DFT results

Calculations on the α-PbO$_2$-type polymorph of TiO$_2$ with 2 Al-for-Ti and 2 F-for-O substitutions in 8 f.u. (stress-free P1 structure, lowest-energy arrangement identified) with r2SCAN+rVV10 (remark: not checked against measurements; the α-PbO2-type cell's phonons weren't tested) yield a shortest lattice constant of 4.485 Å, a middle lattice constant of 4.861 Å, a longest lattice constant of 5.447 Å, a volume per formula unit of 29.68 Å³ and a largest displacement from an ideal site of 0.18 Å.
Calculations on three-coordinated Si defect (2 × Si, 1 × O neighbors) near the interface of Si(001) with Al$_2$O$_3$ (0.6 Å into the Si from interface 1, the upper (001) face of Si against Al2O3, total charge +1, reaction: Si-H + H on an anion → bare Si + H2) with HISS (remark: one path at one site in one model; the end is hardly a minimum; the same calculation in HSE06 missed its lab check) yield a reverse barrier of 0.02 eV and a reaction energy (final less initial state) of 1.35 eV.
Calculations on a neutral P atom on Ge's site in (2×1) phase of H-covered Ge(001) (1.28 nm² supercell) with r2SCAN+rVV10 yield a mean length of the P atom's bonds to the host (in the top atomic layer) of 2.40 Å, a mean length of the P atom's bonds to the host (in the second atomic layer) of 2.40 Å, a mean length of the P atom's bonds to the host (in the third atomic layer (between the dimer rows)) of 2.45 Å, a mean length of the P atom's bonds to the host (in the third atomic layer (under a dimer row)) of 2.38 Å, a mean length of the P atom's bonds to the host (in the fourth atomic layer (between the dimer rows)) of 2.45 Å and a mean length of the P atom's bonds to the host (in the fourth atomic layer (under a dimer row)) of 2.40 Å.
Calculations on the gas-phase dissociative ionization e⁻ + Si2H5(NiPr2) → SiH2(NiPr2) + SiH3⁺ + 2 e⁻ (parent molecule: (diisopropylamino)disilane) with B2GP-PLYP-D3(BJ)//ωB97X-D3(BJ) (remark: not checked against measurements) yield a thermochemical threshold energy at 0 K of 11.10 eV.